Simulation summary

Compound & Space group & System & Functional & Result \\
\hline
monoclinic YBS3 & C2/m, monoclinic & +2.25% biaxial strain parallel to (001), zero out-of-plane strain & vdW-DF2 & energy relative to the unstrained cell 10.12 meV/atom; mean in-plane stress, positive in tension 3.494 GPa \\
chalcopyrite Ga2AsSb & - & - & PBEsol & volume 25 Å³ per atom \\
tetragonal RbCl2F & P4/mmm, tetragonal & - & PBEsol & lowest optical phonon at the zone centre (negative if imaginary) 49.62 cm⁻¹; mean electronic relative permittivity 3.186; long-wavelength refractive index (mean over directions) 1.785; birefringence (extraordinary less ordinary index) 0.847 \\
rhombohedral Si5C2Ge3 & R3m, rhombohedral & at p = 2 GPa & r2SCAN & lowest optical phonon at the zone centre (negative if imaginary) 68.90 cm⁻¹ \\
hexagonal ZrNi2Zn3 & P6/mmm, hexagonal & - & LDA & formation energy -0.4 eV per atom \\
orthorhombic KNaMgZnP2 & Pmm2, orthorhombic & - & RS-DDH & calculated band gap 1.8 eV \\
Ga4AlAs3N2 & C2 & - & r2SCAN & volume 17 Å³ per atom \\
KLiF2 & C2/m & - & PBEsol & formation energy -2.7 eV per atom \\